First-principles data

Q: What does DFT (r2SCAN) give for Cs2N3Br [P4/mbm]?
A: The isotropic shear modulus μ (Hill approximation) is 8.84 GPa, the Young's modulus (Voigt–Reuss–Hill average) is 22.50 GPa, the elastic constant C11 is 27.79 GPa, the elastic constant C12 is 12.12 GPa and the elastic constant C13 is 10.04 GPa.

Task: estimate the DFT-PBEsol result for HfZrB [P21/m] (P21/m order with 64% unlike pairs).
Answer: cell volume per atom 16.1 Å^3/atom